Formula, Space group, System, Method, Ionization potential (IP) [eV]
hexagonal LiNa3S4, P-6m2, "(11-20) slab, 8.6 Å film", DFT-PBEsol, 4.14